Compound; Space group; Case; Method; Remark; Result
O vacancy near the interface of nitrided SiO2 on 4H-SiC(11-20); -; 2-coordinated site (all Si) in amorphous SiO2, 0.6 Å away from interface 1; HISS; "one site in one model; shallow levels aren't counted"; "stable charge with the Fermi level at the VBM of 4H-SiC 2 e; stable charge with the Fermi level at the CBM of 4H-SiC 0.00 e"
the gas-phase ion-pair formation e⁻ + AsMe2(NiPr2) → AsMe2⁻ + NiPr2⁺ (rearranged) + e⁻; -; -; B2GP-PLYP-D3(BJ)//ωB97X-D3(BJ); not checked against measurements; thermochemical threshold energy at 0 K 6.36 eV
the gas-phase dissociative ionization e⁻ + triaz → (CH3)2CHNNNC(CH3)2 + H⁺ + 2 e⁻; -; parent molecule: the neutral radical of the 1,3-diisopropyltriazenido ligand; CCSD(T)//ωB97X-D3(BJ); not checked against measurements; thermochemical threshold energy at 0 K 15.05 eV
a-InGaO (In:Ga = 3:1); -; "In atom (bonded to 5 O and 1 H; to 7 O without the defect; 2.28 Å from the defect) at an O vacancy holding one H (charge +1; as H on metal; the missing O was bonded to 4 In; nearest metals In at 1.9 Å, In at 2.3 Å, In at 2.6 Å, In at 2.8 Å and In at 3.3 Å)"; HSE06 on r²SCAN geometries; "such values missed their lab check, which had only other elements; a learned potential made the glass"; quadrupole coupling C_Q of ¹¹⁵In -134 MHz
unmodified NiAl (110) surface; -; ordered monolayer of the carboxylic acid C12H24O3 (R-COOH → RCOO* + ½ H2, R = 11-hydroxyundecyl), 3.46 molecules per square nanometre, with 2 in the computational cell; rev-vdW-DF2; "this kind of calculation missed its lab check; such tilts were far too large"; mean tilt of the tails from the surface normal 51.5 degrees
amorphous In-Zn oxide (In:Zn = 1:2); -; "Zn atom (bonded to 4 O; 3.19 Å from the defect) at interstitial H (charge -1; as H on metal; nearest metals Zn at 1.8 Å, In at 2.0 Å, Zn at 2.8 Å, Zn at 3.0 Å and In at 3.0 Å)"; HSE06 on r²SCAN geometries; "such values missed their lab check; a learned potential made the glass; usually not the lowest form at this charge"; quadrupole coupling C_Q of ⁶⁷Zn 18.7 MHz
cubic dysprosium(III) oxide; -; beryllium substituting for dysprosium (BeDy), site 8a, first coordination shell 6 × O, average site–O distance 2.28 Å; r²SCAN; this charge state isn't settled; "distance from the Be atom to its nearest neighbour, O (charge +3) 1.65 Å; displacement of the Be atom from the lattice site (charge +3) 0.92 Å; distance from the Be atom to its nearest neighbour, O (charge +2) 1.67 Å; displacement of the Be atom from the lattice site (charge +2) 0.84 Å; distance from the Be atom to its nearest neighbour, O (charge 0) 1.60 Å; displacement of the Be atom from the lattice site (charge 0) 1.06 Å"
theta-Al2O3; C2/m; Co migration by the interstitial mechanism, path: the lowest for long-range travel along one line, charge 0; r²SCAN; "a rival form or path lies close; not checked against measurements"; migration volume (positive if pressure raises the barrier) 0.1 Å³
reaction Hf(CH3)2Cp2(g) + SiH3CH3(g) → HfSi(s) + 2 CpH(g) + 1/2 C2H4(g) + 2 CH4(g); -; -; r²SCAN+rVV10//rev-vdW-DF2; this method missed its lab check, putting depositions too far uphill; "electronic reaction energy 0.43 eV; reaction free energy with each gas at 1 bar (200 °C) -1.03 eV; reaction free energy with each gas at 1 bar (300 °C) -1.35 eV; reaction free energy with each gas at 1 bar (400 °C) -1.66 eV"
near-interface germanium interstitial in HfO2/SiO2/strained Si0.75Ge0.25(001) (lattice-matched in plane to Si); -; 0.3 Å into the Si0.75Ge0.25 from interface 4, the lower (001) face of Si0.75Ge0.25 against SiO2, bonded to 3 Ge + 2 Si at charge +2, bonded to 1 Ge + 1 H + 1 Si at charge -1, Fermi level at the VBM of Si0.75Ge0.25, against Ge; HISS; "one site in one model; the defect moves or rebonds away from this site; not checked against measurements"; "formation energy (charge 0) 2.26 eV; formation energy (charge -1) 4.10 eV"
the reaction AlH2(iPr-amd)* → AlH2* + iPr-amd* on Al/Cu-terminated η2-CuAl(001) (axes b < c < a); -; iPr-amd: N,N'-diisopropylacetamidinate; rev-vdW-DF2; "this method missed its lab check; the barrier may be too low, as DFT didn't follow the whole path"; "activation barrier from the adsorbed reactant 0.82 eV; energy of the transition state relative to the gas-phase reactant -1.34 eV"
zinc-blende Ge0.5Si0.5; -; carbon at an interstitial site (C_i), ordered structure, charge state +1, 1 unpaired electron; r²SCAN; -; "on-site force constant of C (softest direction) 3.5 eV/Å²; on-site force constant of C (intermediate direction) 21.3 eV/Å²; on-site force constant of C (stiffest direction) 28.5 eV/Å²"
amorphous In-Ga-Zn oxide (In:Ga:Zn = 3:2:1); -; "In atom (with a share of the trapped electrons; neighbours O at 2.13, 2.20, 2.23, 2.23 and 2.42 Å; nearest metal Ga at 3.07 Å; 1.98 Å from the defect) at an O vacancy (charge 0; the missing O was bonded to 3 In and 1 Ga; nearest metals Ga at 1.6 Å, In at 2.0 Å, In at 2.6 Å, In at 2.6 Å and In at 3.6 Å)"; r²SCAN; a learned potential made the glass; gain of s electrons in the atom's sphere (relative to the same atom without the defect) 0.06
gallium(III) nitride (GaN); -; molybdenum at an interstitial site (Mo_i), charge +4, atom: Mo with 5 N at 1.75 to 2.26 Å and 5 Ga at 2.44 to 2.63 Å, part of the defect; r²SCAN ΔSCF; "such values missed their lab check, which had only other elements; less sure, as charge may have moved towards the hole"; "core-level Mo 3d binding-energy shift (relative to Mo on Ga's site at charge +3) -1.08 eV; final-state (screening) part of the Mo 3d shift (relative to Mo on Ga's site at charge +3) 0.22 eV"
(10-10) surface of AlN with one OH group bound to each outermost aluminum atom and one hydrogen atom to each outermost nitrogen atom; -; Al atom (bonded to 3 Cl, and to O of the surface) of intact adsorbed AlCl3, adsorption density 1.08 nm⁻²; HSE06 ΔSCF on r²SCAN+rVV10 geometries; "its lab check passed, but had no case like this; the surface is metastable, as it has a lower form; a bond of the surface opens"; core-level Al 2p3/2 binding-energy shift (relative to the substrate's own line) 0.64 eV
ZrO2 (amorphous); -; one triplet O2 molecule, at the minimum-energy site of one simulation cell, centre 2.09 Å from the closest atom of the guest-free glass, closest contact O···O = 2.39 Å; r²SCAN+rVV10; "not checked against measurements; a learned potential made the glass; bonds of the glass change; the search can miss sites where the gas takes an electron or reacts"; "solution energy (from the free gas, negative if bound) 0.77 eV; zero-point correction to the solution energy 0.05 eV"
shorted metal-ferroelectric-metal structure of Pca2_1 HfO2(111) with Ru(0001) as top and bottom electrodes; -; 6 cation planes thick, hcp Ru strained to fit the film, abrupt single-domain model, polarization counted from cubic fluorite, with 1/2 O removed and 1/2 N added for each outermost cation at its top interface, at the bottom electrode; TASK on r²SCAN+rVV10 geometries; "the same calculation in r2SCAN+rVV10 missed its lab check; includes any change in the interface's bonding"; change in the electron barrier on polarization switching (pointing away from the electrode minus toward it) -0.32 eV
amorphous Ga-Zn oxide (Ga:Zn = 1:5); -; "O atom (bonded to 4 Zn; 3.85 Å from the defect) at an O vacancy (charge +2; the missing O was bonded to 1 Ga and 2 Zn; nearest metals Zn at 2.0 Å, Zn at 2.7 Å, Ga at 2.7 Å, Zn at 2.8 Å and Zn at 3.0 Å)"; r²SCAN; "not checked against measurements; a learned potential made the glass; includes a lasting rearrangement of the glass; without the cell's charged background, about 0.2 eV higher per unit of positive charge; with the core hole its sign may differ"; "initial-state O 1s binding-energy shift (relative to its element's mean in the defect-free film) 0.18 eV; initial-state O 1s binding-energy shift (relative to the same atom without the defect) 0.07 eV"
InGaZnO4 (R3m) with V on 11.1% of the Zn sites (1.4×10²¹ cm⁻³); -; crystal with Ga and Zn in separate layers, periodic array of neutral dopants, at the undoped r2SCAN lattice, no spin-orbit coupling; r²SCAN; not checked against measurements; "mean energy of the lowest majority-spin V d level in the conduction band (above the valence band edge) 2.02 eV; bottom of the lowest majority-spin V d level in the conduction band (above the valence band edge) 2.01 eV; top of the lowest majority-spin V d level in the conduction band (above the valence band edge) 2.04 eV; filling of the lowest majority-spin V d level in the conduction band 100 %; share on V of the lowest majority-spin V d level in the conduction band 83 %"
RuF5* scission to RuF4* + F* on Al-terminated RuAl (100) precovered by 11.2 F nm⁻²; -; in-plane cell area 1.07 nm²; RPBE//rev-vdW-DF2; "this method puts whole depositions too far uphill; the surface itself rearranges; the layer rearranges into a higher form than its reference, and a lower one may exist"; reaction energy (each species adsorbed separately) -1.05 eV
aqueous-phase silicon–nitrogen bond scission by H2PO4⁻ in silicon oxynitride modeled as the Si(OSiH3)(NH2)2-NHSiH3 cluster; -; plus 3 explicit H2O, etchant conc. 1 M, proceeding associatively; ωB97M-V/C-PCM//B3LYP-D4; "this method missed its lab check; the change with temperature is unreliable; ωB97M-V's Si-N barriers are far below those from measured etch rates"; "log10 of the Eyring rate per bond in s⁻¹ (80 °C, 1 mol/L of etchant) 4.9; log10 of the Eyring rate per bond in s⁻¹ (160 °C, 1 mol/L of etchant) 4.5"
MoP; P-6m2; Sn migration by the vacancy mechanism, on Mo's site, paired with a vacancy of Mo; PBEsol on r²SCAN geometries; "the same calculation in r2SCAN missed its lab check; a structure wasn't relaxed in its final electronic state; an upper bound"; activation energy of diffusion at a fixed vacancy concentration 3.38 eV
amorphous In-Ga-Zn oxide (In:Ga:Zn = 2:1:3); -; "O atom (bonded to 2 In and 2 Zn; 3.31 Å from the defect) at an O vacancy holding one H (charge +1; as H on metal; the missing O was bonded to 2 In and 2 Zn; nearest metals Zn at 2.0 Å, In at 2.1 Å, In at 2.4 Å, Zn at 2.5 Å and Zn at 3.5 Å)"; HSE06 on r²SCAN geometries; "such values missed their lab check; a learned potential made the glass"; quadrupole coupling C_Q of ¹⁷O 3.52 MHz
cubic ordered Ga0.25Al0.75P; P-43m; gadolinium substituting for gallium (GdGa), ordered alloy; DD-RSH-CAM; -; "distance from the Gd atom to its nearest neighbour, P (charge 0) 2.67 Å; displacement of the Gd atom from the lattice site (charge 0) 0.03 Å"